crystal	symmetry	system	functional	spread of the onset of absorption between polarisations [eV]	absorption coefficient at 589 nm [per μm]	limiting solar efficiency of a film 500 nm thick [%]	electronic permittivity by independent particles
TlCuThTe3	Cmcm	gap: HSE06, wavelength: 589, thickness: 500	r2SCAN+rVV10 with independent particles and HSE06's gap	0.20	2.08	20.9	9.73